DFT results

crystal; symmetry; case; theory; remark; result
Mo-Pt compound MoPt2; Immm, no. 71; (010) surface, 3.9 Å film; PBEsol; -; "avg. NN distance rNN 2.633 Å; z_max − z_min of the slab's atomic positions 2.674 Å; shortest interatomic distance d_min 2.633 Å"
orthorhombic BaCl2; -; (001) surface, 4.7 Å film; PBE0@PBE; -; electron affinity (EA) 1.3 eV
MnB2; P6/mmm; (11-20) surface, 4.5 Å film; PBE; not the ground state; specific surface energy 2.5 J/m^2
CaCdS2O8; Amm2, no. 38; (010) surface, 3.5 Å film; PBEsol; -; valence band maximum below the vacuum level 7.3 eV
PbMgSeTe; R3m, no. 160; Al dopant on a Pb site (Al_{Pb}), 1 in 7; r²SCAN; -; energy of substitution 1.2 eV
Hf4Zr2TiIrSi8; Pm, no. 6; -; r²SCAN; -; atomic volume 16 Å³/atom
W-Mo compound W5Mo2; C2/m, no. 12; -; vdW-DF-C09; doubtful: it includes the strain energy of another functional's geometry; ΔEf 0.0 eV/atom
indium aluminum antimonide (InAl2Sb3); P3m1, no. 156; (11-20) surface, 6.7 Å film; PBEsol+D3; -; valence band maximum below the vacuum level 4.8 eV
ordered InP0.6Sb0.4; R3m, no. 160; (11-20) surface, 6.5 Å film; r²SCAN; -; valence band maximum below the vacuum level 5.2 eV
Ac-In compound Ac3In; P6_3/mmc, no. 194; Hf dopant on an Ac site (Hf_{Ac}), 1 in 18; PBEsol; -; energy of substitution 1.3 eV
rutile VO2; -; (001) surface, 4.1 Å film; LDA; -; "avg. NN distance rNN 1.801 Å; z_max − z_min of the slab's atomic positions 2.635 Å; shortest interatomic distance d_min 1.795 Å"
ordered GaP0.5Sb0.5; P3m1, no. 156; neutral vacancy on the P sublattice (V_{P}), 36-atom cell; PBEsol; -; average DOS within approximately ±0.4 eV of the Fermi level 0.160 states/eV per atom